Simulation summary

Within HSE06+rVV10 on r²SCAN+rVV10 geometries, Rh adatom on a free-standing 1T-HfS2 monolayer containing a single top-layer S vacancy (adsorbed state reached from the upper face, periodic substrate layer of 47 atoms) is found to have a highest filled level relative to the vacuum (on the atom's side) of -6.81 eV and a lowest empty level relative to the vacuum (on the atom's side) of -5.79 eV.
Within rev-vdW-DF2, the reaction MoOCl4* + Si* → MoOCl3* + SiCl* on Si-terminated Mo5Si3(110) is found to have a Mo-Cl distance in the transition state (breaking bond) of 3.04 Å, a Cl-Si distance in the transition state (forming bond) of 2.20 Å, a magnitude of the transition state's imaginary frequency (rigid slab) of 96 cm-1, a net Bader charge on the adsorbate in the transition state of -1.74 e and a zero-point correction to the forward barrier of -0.02 eV.
Within r²SCAN+rVV10, the reaction La* + 3 F* + 3 SiBr4(g) → La vacancy + LaBr3(g) + 3 SiFBr3(g) at a top La atom (originally bonded to 9 F) on LaF3(0001) (1.33 nm² cell) (remark: this method missed its lab check on which materials etch) is found to have an overall reaction energy per atom removed of 4.62 eV.
Within ωB97M-V//ωB97X-D3(BJ), the appearance of O⁺ from gaseous SeO(OH) under electron impact (co-products: Se(OH) + 2 e⁻) (remark: not checked against measurements) is found to have a thermochemical threshold energy at 0 K of 17.82 eV.
the Rb + Re system (two neutral atoms in free space) (μ < 0 if Re is δ−, lowest-energy electronic solution found) was studied in scalar-relativistic r²SCAN, where its dipole moment (0.8 Å apart) equals -1.24 D, its dipole moment (0.9 Å apart) equals -0.49 D, its dipole moment (1 Å apart) equals -0.86 D, its dipole moment (1.1 Å apart) equals -0.51 D, its dipole moment (1.2 Å apart) equals -0.29 D and its dipole moment (1.3 Å apart) equals -0.34 D.
Within ωB97M-V//r²SCAN+rVV10, the ligand transfer O* + NbF5 → O-NbF4* + F*, which hands F to a top Al atom (originally bonded to 3 O) on bare amorphous Al2O3 (1.11 nm² cell) (remark: not checked against measurements; one patch of a glass that a learned potential made) is found to have a reaction energy (from the separated reactants to the product) of -2.65 eV and a reaction energy (from the separated reactants to the product, at the best site found) of -3.24 eV.
polar orthorhombic (Pca21) ZrO2 with Sr on 6.25% of the cation sites and compensating vacancies on 3.12% of the O sites ((001) film at -2% biaxial strain, one quasi-random Zr30Sr2O62 cell, single domain, axis 1 the long one and 3 along the polarization as counted from fluorite) was studied in DFT (LDA) (remark: not checked against measurements), where its elastic constant C11 equals 393 GPa, its elastic constant C22 equals 329 GPa, its elastic constant C33 equals 370 GPa, its elastic constant C23 equals 130 GPa, its elastic constant C13 equals 145 GPa and its elastic constant C12 equals 188 GPa.
Within PBE0-D3(BJ)//ωB97X-D3(BJ), the gas-phase dissociative ionization e⁻ + Si2 → Si⁺ + Si + 2 e⁻ (parent molecule: disilicon) (remark: not checked against measurements) is found to have a thermochemical threshold energy at 0 K of 11.54 eV.